C6Hf6Sn4Ta3 (P63/mmc) by r2SCAN => cell volume per atom 15.7 Å^3/atom
Al9Zn5 (R-3m) by r2SCAN => computed energy band gap 0.00 eV
Mg24Se13Te13Tl2 (R3) by HSEsol => cell volume per atom 29.8 Å^3/atom
vanadium antimonide (VSb) (Cmcm) by r2SCAN, harmonic => lowest Γ-point optical phonon frequency (r2SCAN, negative if imaginary) 129 1/cm, r2SCAN maximum zone-center phonon frequency without the nonanalytic correction 262 1/cm, lowest r2SCAN phonon frequency at zone-boundary points q = G/2 (negative if imaginary) 61 1/cm, phonon ω_min (r2SCAN, negative if imaginary, else 0) 0 1/cm, max. phonon freq. (r2SCAN) 271 1/cm, average phonon frequency (r2SCAN) 168 1/cm
BaMoO6RbSc (F-43m) by r2SCAN => elastic shear modulus 94 GPa, Young's modulus 235 GPa
Rb3Li3Zn3TeS5 (Imm2) by r2SCAN+rVV10 => magnetic moment per atom 0.00 μB/atom
marcasite cobalt pernitride, (101) facet, slab: large by r2SCAN => r2SCAN-calculated fluorine adsorption energy ΔE_F -0.04 eV
Ba6HfMg2MnMo2O18 (Immm) by r2SCAN => magnetic moment per atom 0.00 μB/atom